Simulation summary

crystal; symmetry; functional; atomic volume [Å³ per atom]
monoclinic KLaP2Se6; #14; r2SCAN+rVV10; 27